{"formula": "amorphous Al2O3 with 7.2 OH per nm²", "case": "surface O atom (bonded to 3 Al; accepting an H bond from N; 2.5 Å below the adsorbate-free surface's top heavy atom) beside reacted ZrCp(NMe2)3 (turned into C11H24N3Zr (with H from the slab, on O)), coverage 0.45 per nm²", "xc": "r2SCAN+rVV10", "remark": "one small patch, and a learned potential made the glass; the surface is metastable, as it has a lower form; other products may be lower", "shortest O–Al bond length [Å]": 1.75, "maximum O–Al bond length [Å]": 2.27, "H-bond distance as acceptor, measured to the H on the donor N [Å]": 1.86}